* Y2Hf5O13 (space group P-1): GGA-PBE calculated band gap 3.74 eV
* NaNiGe (space group P213): r2SCAN meta-GGA E$_{f}$ -0.03 eV/atom
* Li2Ti2O5 (space group C2/m): r2SCAN meta-GGA calculated smallest valence-to-conduction band separation at the same k-point 3.34 eV
* EuSeO$_{3}$ (space group Pmn2$_{1}$, no. 31): r2SCAN+U, with Eu²⁺ and U = 5 eV r2SCAN+U energy of the lowest unoccupied 4f state 12.7 eV, energy position of the topmost occupied 4f state from r²SCAN+U 2.3 eV
* RbLuW$_{2}$O$_{8}$ (space group R$\bar{3}$, no. 148): HSE06 hybrid DFT net magnetization 0.00 μB per atom
* Fe$_{3}$CoSi$_{2}$ (space group P$\bar{3}$m1, no. 164): r2SCAN meta-GGA theoretical density 7.40 g/cm^3, signed distance to the hull of all other phases (positive above) 34 meV per atom, cohesion energy 4.95 eV/atom, N(E$_{F}$) 0.47 per eV per atom
* BAsH$_{2}$ (space group P2$_{1}$3, no. 198): r2SCAN meta-GGA E$_{f}$ -0.01 eV/atom
* Na$_{2}$GeOSe$_{2}$ (space group Cmc2$_{1}$, no. 36): r2SCANh calculated smallest valence-to-conduction band separation at the same k-point 3.24 eV, theoretical density 3.53 g/cm^3, signed distance to the hull of all other phases (positive above) 21 meV per atom
* Sr2AgSi3 (space group Fmmm): r2SCAN meta-GGA net magnetization 0.00 μB per atom
* ordered Ba$_{0.5}$Sr$_{0.5}$F$_{2}$ (space group P2$_{1}$/m, no. 11): r2SCAN meta-GGA theoretical density 5.12 g/cm^3, signed distance to the hull of all other phases (positive above) 37 meV per atom, cohesion energy 5.40 eV/atom
* Ti$_{5}$Be$_{2}$B$_{4}$ (space group P$\bar{4}$m2, no. 115): r2SCAN meta-GGA (remark: the magnetic order is undecided) largest atomic magnetic moment 0.33 μB, saturation magnetisation μ_0M_s 0.03 T, absolute value of the spin polarization at E$_{F}$ 5 %, energy of the lowest non-ferromagnetic order relative to the ferromagnetic state 0.0 meV per magnetic atom
* LaVS$_{3}$ (space group Pnma, no. 62): r2SCAN+rVV10 theoretical density 4.83 g/cm^3, signed distance to the hull of all other phases (positive above) -10 meV per atom, cohesion energy 5.59 eV/atom
* Ac$_{7}$B$_{2}$N$_{9}$ (space group P3, no. 143): r2SCAN meta-GGA net magnetization 0.00 μB per atom
* Sc2NiAl4Si2 (space group I4/mmm): r2SCAN meta-GGA bulk modulus B$_{0}$ 110 GPa
* SrRu$_{2}$As$_{2}$ (space group I4/mmm, no. 139): GGA-PBE shear modulus 41 GPa, modulus of elasticity 103 GPa
* BaCoH7 (space group Imm2): r2SCAN meta-GGA atomic volume 10.5 Å3/atom
* RbTaTe$_{3}$ (space group P6$_{3}$/mmc, no. 194): r2SCAN+rVV10 E$_{f}$ -0.68 eV/atom
* Ti3Sn2O8 (space group R-3m): r2SCAN+rVV10 atomic volume 15.0 Å3/atom
* Na4SnS4 (space group P-421c): HSE06 hybrid DFT calculated band gap 3.21 eV [measured: Na4SnS4 (tetragonal, second modification): band gap = 3.25 eV]
* NaVO2 (space group P63/mmc): r2SCAN meta-GGA atomic volume 10.3 Å3/atom
* La$_{2}$PtSi$_{3}$ (space group P6/mmm, no. 191): r2SCAN meta-GGA E$_{f}$ -1.10 eV/atom
* ReIrGa$_{2}$Al$_{2}$ (space group F222, no. 22): r2SCAN meta-GGA E$_{f}$ -0.50 eV/atom
* In4AsP3 (space group Amm2): r2SCAN+rVV10 atomic volume 26.1 Å3/atom
* NiTi$_{2}$S$_{4}$ (space group C2/m, no. 12): PBEsol+DMFT at 600 K with a fixed double counting, paramagnetic gap in the paramagnetic DMFT spectral function 0.0 eV, m*/m$_{DFT}$ from DMFT 1.7, Sommerfeld coefficient γ per formula unit from DMFT 7.3 mJ/(mol K²), largest equal-time local moment ⟨m_z²⟩^(1/2) from dynamical mean-field theory (DMFT) 1.51 μB, largest long-time local moment (z component, paramagnetic DMFT) 0.3 μB
* Rb$_{3}$NiO$_{2}$(O$_{2}$)$_{2}$ (space group C2, no. 5): r2SCAN+U largest atomic magnetic moment 0.82 μB, saturation magnetisation μ_0M_s 0.15 T, energy of the lowest non-ferromagnetic order relative to the ferromagnetic state 2 meV per magnetic atom
* ZrPd$_{2}$Zn (space group Fm$\bar{3}$m, no. 225): r2SCAN meta-GGA E$_{f}$ -0.67 eV/atom
* Cs$_{2}$AgPS$_{4}$ (space group P$\bar{1}$, no. 2): r2SCAN+rVV10 net magnetization 0.00 μB per atom
* Cu$_{2}$Te (space group R$\bar{3}$m, no. 166): rev-vdW-DF2 theoretical density 7.41 g/cm^3, signed distance to the hull of all other phases (positive above) 32 meV per atom, N(E$_{F}$) 0.28 per eV per atom [measured: Cu2Te (phase not stated): density = 7.27 g/cm³]
* SrLaFe$_{2}$O$_{6}$ (space group P321, no. 150): r2SCAN+U energy cost of O$_{2}$ loss 1.44 eV per molecule, weight fraction released as O$_{2}$ in the first step 1.8 %
* KB4F13 (space group P1): r2SCAN meta-GGA calculated smallest valence-to-conduction band separation at the same k-point 9.15 eV
* TiVO$_{2}$ (space group R$\bar{3}$m, no. 166): r2SCAN meta-GGA shear modulus 85 GPa, modulus of elasticity 224 GPa
* Cs2NaBiCl6 (space group Fm-3m): an optimally tuned hybrid (PBE-based, with a spin-orbit correction) calculated lowest direct band gap minus fundamental band gap from the optimally tuned hybrid 0.34 eV